- NaMn2AsS (I4mm): r2SCAN meta-GGA density 3.71 g/cm³, energy above competing phases 39 meV/atom, cohesive energy 3.49 eV/atom
- MgZr(BO3)2 (R-3): DFT (PBE) density 3.80 g/cm³, cohesive energy 6.68 eV/atom
- 1T-PtS2: r2SCAN+rVV10 density 7.68 g/cm³, energy above competing phases -99 meV/atom, cohesive energy 4.54 eV/atom; vs expt.: density 7.66 g/cm³ (298 K), cohesive energy 4.25 eV per atom (heats of formation)
- trigonal Cs2PtHg (P-3m1): DFT (PBE) density 6.43 g/cm³, cohesive energy 1.99 eV/atom, states at Fermi level 0.32 per eV per atom
- CoVF8 (C2/c): r2SCAN+U density 2.95 g/cm³, energy above competing phases 7 meV/atom
- trigonal BaMgZn4P4 (P-3m1): r2SCAN meta-GGA density 4.64 g/cm³, energy above competing phases 35 meV/atom, cohesive energy 2.95 eV/atom
- cubic Co2NbSn (Fm-3m): r2SCAN+rVV10 density 9.45 g/cm³, energy above competing phases 83 meV/atom, cohesive energy 5.21 eV/atom, states at Fermi level 0.35 per eV per atom; vs expt.: density 9.43 g/cm³ (AlCu2Mn type, X-ray density)
- orthorhombic Tl3VO4 (Pmc2_1), spin-unpolarized: r2SCAN meta-GGA density 7.67 g/cm³, cohesive energy 4.44 eV/atom
- HfCoGe (Pnma): r2SCAN meta-GGA density 11.35 g/cm³, energy above competing phases -75 meV/atom, cohesive energy 5.62 eV/atom, states at Fermi level 0.41 per eV per atom
- cubic Rh3SnB (Pm-3m): DFT (PBE) density 10.24 g/cm³, energy above competing phases 7 meV/atom, cohesive energy 5.70 eV/atom, states at Fermi level 0.32 per eV per atom
- orthorhombic SrBiO2I (Cmcm): r2SCAN+rVV10 density 6.66 g/cm³, energy above competing phases -102 meV/atom, cohesive energy 4.39 eV/atom
- La3Sn2Si (Pnma): r2SCAN meta-GGA density 6.27 g/cm³, energy above competing phases 36 meV/atom, cohesive energy 4.68 eV/atom, states at Fermi level 0.61 per eV per atom
- kagome FeGe: r2SCAN meta-GGA density 7.27 g/cm³, cohesive energy 4.26 eV/atom, states at Fermi level 0.642 per eV per atom
- monoclinic Rb2Mn3O4 (C2/c): r2SCAN meta-GGA density 4.67 g/cm³, energy above competing phases 5 meV/atom, cohesive energy 4.25 eV/atom
- monoclinic MgAl2H8 (C2): vdW-DF-cx density 1.21 g/cm³, energy above competing phases 80 meV/atom; vs expt.: MgAl2H8 (P-3m1): density 1.1 g/cm³
- trigonal Ag2PS3 (P312): r2SCAN+D4 density 4.46 g/cm³